Simulation summary

When Cu$_{2}$GaBS$_{4}$ [#82] (+3% uniaxial strain parallel to [100]) is calculated with DFT (PBEsol) (remark: without LO-TO splitting), the highest phonon wavenumber at q = 0 (without LO–TO splitting) is 609 cm⁻¹.